NaBiTiSnO$_6$ (space group R3), -3% strain applied along the [11-20] axis / SCAN / m$_e$* 0.75 m_0
Al$_4$AsPSb$_2$ (space group Pm) / PBE+D3 / m$_e$* 0.33 m_0
Cs$_2$Se$_3$ (space group Cmc2$_1$) / DFT (LDA) / m$_e$* 0.47 m_0
Sn$_3$SiC$_4$ (space group P-43m), biaxially strained by -1.6% in the (001) plane / PBE+D3 / m$_e$* 0.46 m_0